## Ni at the Σ5 (310)[001] symmetric tilt grain boundary in fcc Cu, substituting on the most compressed Cu site, one solute atom per 0.81 nm²
r2SCAN results
remark: this method missed its lab check
E_seg relative to a substitutional site in bulk Cu (negative if bound): 0.15 eV